Simulation summary

Formula, Space group, System, Functional, Remark, Result
AuTlThSeS₂, Cmcm, -, hybrid DFT (HSE06), -, calculated band gap 2.1 eV
SnGeIn₄Te₈, C2/m, "2D sheet, 1 ML", r2SCAN+rVV10, -, formation energy -0.3 eV per atom
MoTi₇C₄, R3m, "neutral titanium self-interstitial, 24-site supercell, all Δμ = 0 relative to the elemental phases", hybrid DFT (HSE06), doubtful: it includes the strain energy of another functional's geometry, formation energy 4.8 eV
KScS2, R-3m, "As substituting for S, 1 in 14", MACE-MPA-0 (machine-learned potential), -, substitution energy 2.5 eV
SnCuYS₃, Ama2, "magnesium substitutional on copper, substituted fraction x = 1/6", DFT (PBEsol), -, substitution energy -0.3 eV
Ga₃InPAs₃, P1, "selenium substitutional on arsenic (next to 2 Ga and 2 In), substituted fraction x = 1/12", DFT (r2SCAN), -, lattice constant a 4.055 Å; lattice constant b 7.027 Å; lattice constant c 7.067 Å; mean distance from the doped site to its 4 nearest neighbours 2.612 Å; change in volume per atom 1.282 %
HfIn2, I41/amd, "(001) surface, 13.4 Å film", r2SCAN+SOC, -, calculated band gap 0.0 eV
CaPt2In7, Fmmm, "Pb substituting for In (12-fold site), 1 in 21", PET-OMat-S (machine-learned potential), -, substitution energy 0.2 eV
Au₃LaAs₂, P-1, -, DFT (PBEsol), -, bulk modulus 80 GPa
ZrS(100) slab, P4/nmm, 16.1 Å thin film, rev-vdW-DF2, doubtful: it includes the strain energy of another functional's geometry, surface energy 1.4 J/m²
Zn₂HgSSe₂, I-4m2, "neutral sulfur self-interstitial, 30-site supercell, all Δμ = 0 relative to the elemental phases", PET-OMat-S+D3(BJ) (machine-learned potential), -, formation energy 1.0 eV
VSe2, P-6m2, "sheet, 3 layers", SCAN+rVV10, doubtful, ionization potential 5.6 eV
Cu₂AgPSe₄(100) slab, I-42m, 11.4 Å thin film, DFT (PBEsol), -, ionization potential 5.3 eV
Al₂AuAg₇Sb, Cm, -, DFT (r2SCAN), -, bulk modulus 96 GPa
Ti2Os3RuSi2, Pn-3m, -, PET-OMAD-S (machine-learned potential), -, shear modulus (Hill average) 130.7 GPa; Young's modulus (Hill average) 336.1 GPa; highest zone-centre vibration of the computed cell 450.6 cm⁻¹; energy of mixing from TiRu2Si and TiOs2Si in the Fm-3m structure -0.919 meV/atom; Poisson's ratio (Hill average) 0.286; longitudinal speed of sound in a polycrystal 5.822 km/s
Zn₃Sc₄Si(10-10) slab, R-3m, 4.0 Å thin film, hybrid DFT (HSE06), -, calculated band gap 0.0 eV